PBEsol gives the (100) surface of FePt4Ni3 in I4/mmm (9.5 Å film) an E_surf of 2.5 J m⁻². HSE06 predicts that a LaIrPtSi2(100) slab in P4/nmm, #129 (6.3 Å film) (remark: doubtful: it includes the strain energy of another functional's geometry) has an E_surf of 1.7 J m⁻². r2SCAN+SOC gives a SrCuBiSe3(010) slab in P2_1/m, #11 (8.2 Å film) (remark: doubtful: it includes the strain energy of another functional's geometry) an E_surf of 0.5 J m⁻². r2SCAN+SOC predicts that a CuGeAsSe(11-20) slab in R3m, #160 (5.9 Å film) (remark: doubtful: it includes the strain energy of another functional's geometry) has an E_surf of 0.6 J m⁻². r²SCAN predicts that a GdHg(110) slab in Pm-3m, #221 (7.8 Å film) has an E_surf of 0.9 J m⁻². mBEEF gives the (110) surface of WSi in P4/nmm (11.2 Å film) (remark: doubtful: it includes the strain energy of another functional's geometry) an E_surf of 2.5 J m⁻². SevenNet-0 (machine-learned potential) gives the (100) surface of Sc4CNO2 in I4/mmm (6.7 Å film) an E_surf of 1.0 J m⁻². HSE06 predicts that an YScPd2(110) slab in P4/mmm, #123 (9.5 Å film) (remark: doubtful: it includes the strain energy of another functional's geometry) has an E_surf of 1.1 J m⁻². r²SCAN predicts that the (101) surface of MoCr8 in I4/mmm (10.8 Å film) has an E_surf of 3.7 J m⁻². r²SCAN gives the (001) surface of Sr8Ca in I4/mmm (11.8 Å film) an E_surf of 0.4 J m⁻². r2SCAN+D3(BJ) gives a TaAsO5(100) slab in P4/n, #85 (10.0 Å film) an E_surf of 1.5 J m⁻². Tersoff (force field) predicts that the (010) surface of SiC in Amm2 (12.6 Å film) (remark: doubtful: the reference from which the result counts may be unsound) has an E_surf of 0.7 J m⁻². Experimentally, SiC (phase not stated) has a mean surface energy of 2.8 J/m² (ceramic). N12 gives a Ta3Mo2(110) slab in I4/mmm, #139 (9.1 Å film) (remark: doubtful: it includes the strain energy of another functional's geometry) an E_surf of 2.9 J m⁻². PBEsol predicts that an Ag2SbS3(010) slab in Imm2, #44 (11.8 Å film) (remark: doubtful: the cells may differ in a second way, such as a distortion that only some of them made, so their differences needn't come from the stated change) has an E_surf of 0.3 J m⁻². HISS gives an AuSnSb2(110) slab in I-42d, #122 (4.5 Å film) (remark: doubtful: it includes the strain energy of another functional's geometry) an E_surf of 0.5 J m⁻². r2SCAN+rVV10 predicts that the (010) surface of Cd4S3Te in Cm (4.2 Å film) has an E_surf of 0.4 J m⁻². PBEsol gives a Pd6Au5Al(001) slab in Immm, #71 (12.4 Å film) an E_surf of 1.4 J m⁻². PET-OMat-S (machine-learned potential) predicts that an YScCS(11-20) slab in P6_3mc, #186 (8.9 Å film) has an E_surf of 1.5 J m⁻². HSEsol gives the (100) surface of RhNi in I41/amd (3.6 Å film) (remark: doubtful: it includes the strain energy of another functional's geometry) an E_surf of 1.7 J m⁻². HSE06 gives the (10-11) surface of Ta2Nb5Co6 in R-3m (8.4 Å film) (remark: doubtful: it includes the strain energy of another functional's geometry) an E_surf of 3.1 J m⁻². LDA gives a Mg4IrPtIn2(11-20) slab in P-6m2, #187 (11.5 Å film) (remark: doubtful: it includes the strain energy of another functional's geometry) an E_surf of 1.3 J m⁻². BEEF-vdW gives a Mg4Pt2PdAu(10-10) slab in R-3m, #166 (5.2 Å film) (remark: doubtful: it includes the strain energy of another functional's geometry) an E_surf of 1.2 J m⁻². r2SCAN+SOC gives a Ga5PAs2Sb2(100) slab in I-4m2, #119 (8.2 Å film) (remark: doubtful: it includes the strain energy of another functional's geometry) an E_surf of 0.6 J m⁻². EAM (force field) predicts that the (111) surface of L12 ZrAl3 in Pm-3m (4.7 Å film) has an E_surf of 1.0 J m⁻². PET-OMat-S (machine-learned potential) predicts that the (10-11) surface of V4C3 in R-3m (12.5 Å film) has an E_surf of 3.3 J m⁻². r2SCAN+rVV10 gives a HfNiGe(110) slab in F-43m, #216 (6.1 Å film) an E_surf of 2.6 J m⁻². PET-OMat-S (machine-learned potential) predicts that a La3Sb2S(10-10) slab in P-3m1, #164 (11.5 Å film) has an E_surf of 1.1 J m⁻². r2SCAN+rVV10 gives a V3CoNi2(110) slab in P4/mmm, #123 (7.1 Å film) an E_surf of 3.3 J m⁻². HSE12s predicts that a Sc4PtNi3(11-20) slab in R-3m, #166 (8.9 Å film) (remark: doubtful: it includes the strain energy of another functional's geometry) has an E_surf of 1.3 J m⁻². SCAN+rVV10 predicts that the (110) surface of Ti3Mo2Al in P4/mmm (9.1 Å film) (remark: doubtful: it includes the strain energy of another functional's geometry) has an E_surf of 2.4 J m⁻². LDA gives a RuIr2Co(110) slab in P4/mmm, #123 (7.5 Å film) (remark: doubtful: it includes the strain energy of another functional's geometry) an E_surf of 3.4 J m⁻². MS1 predicts that a rock-salt SnSe(001) slab (14.9 Å film) has an E_surf of 0.2 J m⁻².